First-principles data

Q: What does DFT-r2SCAN give for an O vacancy with added OH near the interface of nitrided SiO2 on the polar faces of 4H-SiC (0.9 Å into the amorphous SiO₂ from interface 1, the Si face, (0001), of 4H-SiC against nitrided SiO₂) (remark: one site in one model; a metastable level in HSE06; a lower structure may be missing; the same calculation in HSE06 missed its lab check)?
A: The position of the 0/-1 charge transition level relative to the valence-band maximum of 4H-SiC is 2.48 eV.